First-principles data

formula  symmetry  functional  remark  result
MgNb4O10  P1, no. 1  DFT (r2SCAN)  signs depend on the cell's orientation  piezoelectric modulus d31 1.1 pC/N; piezoelectric modulus d32 1.2 pC/N; piezoelectric modulus d33 -3.2 pC/N; piezoelectric modulus d34 0.8 pC/N; piezoelectric modulus d35 3.2 pC/N; piezoelectric modulus d36 3.2 pC/N
CsMnP4O12  P21, no. 4  r2SCAN+U and HSE06  signs depend on the cell's orientation  piezoelectric modulus d14 -6.5 pC/N; piezoelectric modulus d16 -4.8 pC/N; piezoelectric modulus d21 0.8 pC/N; piezoelectric modulus d22 -2.2 pC/N; piezoelectric modulus d23 -1.2 pC/N; piezoelectric modulus d25 -0.6 pC/N